Calculated properties

Calculations on monoclinic ordered Nb0.5Ta0.5VO4 [Pm, No. 6] with SevenNet-0 (machine-learned potential) (remark: doubtful: the cell and its end members may not have kept one structure) yield an energy of mixing ΔE_mix (reference states: NbV3O8 and NbTa3O8, both in space group P2/m) of -122.5 meV/atom.